| Crystal | Case | Method | Remark | Initial-state core-level binding-energy shift (CLS) of W 4f relative to the mean for the electrode's interior sites [eV] |
|---|---|---|---|---|
| monoclinic HfO2(010) between W(110) electrodes with 5.6 more O per nm² | model's only W atom bonded to nine W and one O in the electrode in a stack | PBEsol on r²SCAN geometries | atoms' shifts narrowly missed their lab check; one small model of the interface | 0.06 |